DFT results

According to PBE, a (101)-oriented Zn2GeS4 surface [No. 121] (9.3 Å film) has a surface energy of 0.37 J/m². According to WC, a neutral Si-on-Be antisite defect (Si_Be) in BeCdSi2P4 [No. 82] (32-atom cell, from the pure elements) (remark: doubtful: it includes the strain energy of another functional's geometry) has a formation energy of 1.88 eV. At the HSE06 level, a Ge dopant on a P site (Ge_P) (site 5 of 5) in Ga6P5As [No. 156] (5% Ge) (remark: doubtful) shows a net spin moment of the cell of 0.000 μB and a largest spin moment on one atom of 0.000 μB. At the r2SCAN level, ordered Sn0.1Ge0.2Si0.7 [No. 1] shows a volume of 21.9 Å³ per atom. At the PBE level, a Sc dopant on a Ti site (Sc_Ti) in FeB-type TiSi (6.25% Sc) shows a lattice constant a of 6.579 Å, a lattice constant b of 3.650 Å, a lattice constant c of 5.028 Å, a mean distance from the doped site to its 7 nearest neighbours of 2.680 Å and a change in volume per atom of 1.212 %. At the PBEsol level, a neutral Cu vacancy in CuTaO3 [Cmcm] (30-atom cell, from the pure elements) (remark: doubtful: it includes the strain energy of another functional's geometry) shows a formation energy of 0.07 eV. According to LDA, a 2D sheet of InP [No. 129] (4 layers) (remark: doubtful: it includes the strain energy of another functional's geometry) has a cleavage energy of 0.67 J/m². At the PBEsol level, a neutral Nb-on-vanadium antisite defect (Nb_V) in Nb2V2CN3 [No. 44] (32-atom cell, from the pure elements) shows a formation energy of 0.09 eV.